Compound	Space group	Functional	Remark	Result
NaZnIn3Bi4(100) slab	P-43m	r2SCAN+rVV10	-	γ_surf 0.50 J/m^2
CrRhPt2	P4/mmm	r²SCAN	the magnetic order is undecided	maximum local magnetic moment 2.90 μB; saturation magnetization 0.48 T; magnitude of the spin polarisation P at the Fermi energy 39 %
Fe2GeO5	P-1	HSE06	-	calculated energy gap 2.94 eV
Nb6NiAl	Pm-3	r²SCAN	-	shear modulus G 77 GPa; Young's modulus E 202 GPa
YAg	Cmcm	r²SCAN	-	magnetic moment 0.00 μB/atom
Sr2Fe3O6Te	I-42m	r²SCAN	-	ΔHf -2.04 eV/atom
MgZrFe4	F-43m	r²SCAN	-	ΔHf -0.04 eV/atom
Cs3Bi2CuS5	P2/c	r2SCANh	-	calculated energy gap 1.68 eV